First-principles data

crystal	system	method	remark	result
substrate-free Hf₀.₅Zr₀.₅O₂ film 6 cation layers thick, cut parallel to the (110) plane of the tetragonal P42/nmc crystal	indexed on a 3.6 × 3.6 × 5.2 Å cell, Hf and Zr in alternate planes, at +3% biaxial strain, bare, held to its symmetry	r²SCAN+rVV10	not checked against measurements; keeps its phase only while its symmetry is held	average bond length in cation layer 1 from the surface (averaged over both surfaces) 2.103 Å; average bond length in cation layer 2 from the surface (averaged over both surfaces) 2.153 Å; average bond length in cation layer 3 from the surface (averaged over both surfaces) 2.145 Å
unsupported 2-cation-layer (111) slab cleaved from ferroelectric o-HfO₂ (Pca21)	polar axis ∥ c, double-sided H₂O adsorption at 4 per 45 Å² per face	r²SCAN+rVV10	not checked against measurements	average bond distance in metal layer 1 counting from the positively polarised surface 2.114 Å; average bond distance in metal layer 2 counting from the positively polarised surface 2.122 Å
substrate-free ZrO₂ film 8 cation layers thick, cut parallel to the (011) plane of the monoclinic P21/c crystal	1 O_ads (peroxide)/38 Å² on each face	r²SCAN+rVV10	not checked against measurements	average bond length in cation layer 1 from the surface (averaged over both surfaces) 2.116 Å; average bond length in cation layer 2 from the surface (averaged over both surfaces) 2.136 Å; average bond length in cation layer 3 from the surface (averaged over both surfaces) 2.147 Å; average bond length in cation layer 4 from the surface (averaged over both surfaces) 2.145 Å